DFT results

PBEsol run on Pt5Cu3 in P1, Zn substituting for Pt (site 4 of 5), 1 in 15 finished: density of states within about 0.4 eV of the Fermi level = 0.798 states/eV per atom